{"compound": "reaction Ir(MeCp)(chd)* → Ir(cyclo[C(CH2)CHCHCHCH])(chd)* + H* on Ir(211) precovered with 5.5 H per nm²", "system": "1.82 nm² cell, chd: 1,3-cyclohexadiene", "method": "RPBE//rev-vdW-DF2", "remark": "it binds differently on the clean surface", "energy of the transition state less that on the clean surface, both relative to the gas [eV]": 0.81}